| crystal | method | remark | thermochemical threshold energy at 0 K [eV] |
|---|---|---|---|
| CBr + H⁻ channel of DEA to gaseous CHBr | PBE0-D3(BJ)//ωB97X-D3(BJ) | not checked against measurements; a ground state's spin is unsure | 2.71 |